compound	system	theory	remark	quadrupole coupling C_Q of ⁶⁷Zn [MHz]	field-gradient asymmetry η
a-InGaZnO4	Zn atom (neighbours O at 1.90, 1.91 and 2.12 Å; H at 1.63 Å; nearest metal Ga at 3.00 Å; 1.63 Å from the defect) at an O vacancy holding two H (charge 0; as two H on metals; the missing O was bonded to 2 Ga and 1 Zn; nearest metals Ga at 1.7 Å, Ga at 1.9 Å, Zn at 2.0 Å, Zn at 3.8 Å and In at 3.9 Å)	LAK on r2SCAN geometries	such values missed their lab check; a learned potential made the glass	31.5	0.59